DFT results

Crystal; Method; Remark; Log10 of the desorption rate constant in s⁻¹ (200 °C); Log10 of the desorption rate constant in s⁻¹ (300 °C); Log10 of the desorption rate constant in s⁻¹ (400 °C)
CH3CH2CH2CH3 adsorbed on Ru/Si-terminated CsCl-type RuSi(110); detailed balance with unit sticking on rev-vdW-DF2; this method missed its lab check on binding energies; 11.2; 11.9; 12.4
adsorbed CoH(PF3)4 on Co(0001); detailed balance with unit sticking on rev-vdW-DF2; this method missed its lab check on binding energies; 12.2; 13.1; 13.7